| Formula | System | Method | Remark | Stable charge across the gap of 4H-SiC [e] |
|---|---|---|---|---|
| C dangling bond (backed by three Si, a C adatom over a second-layer C) with added H near the interface of nitrided SiO2 on the polar faces of 4H-SiC | 0.4 Å into the amorphous SiO2 from interface 1, the Si face, (0001), of 4H-SiC against nitrided SiO2 | TASK | one site in one model; shallow levels aren't counted; a lower structure may be missing | 0.00 |